Computed values

Calculations on the (130) surface of CdBe3Se4 (space group Pna21) with r2SCAN+rVV10 yield a surface energy of 0.58 J m-2.
Calculations on a (100) slab of TiTaMo$_4$ (space group Cmmm) with DFT (r2SCAN) yield a surface energy of 2.86 J m-2.
With hybrid DFT (HSE06), we obtain for Cu2AlBS4 (space group I-4) a calculated minimum direct band gap of 3.00 eV.
With DFT (r2SCAN), we obtain for a (02$\bar{2}$1) slab of Bi$_2$MgTiO$_6$ (space group R3) (remark: perhaps lowered by a distortion) a surface energy of 0.92 J m-2.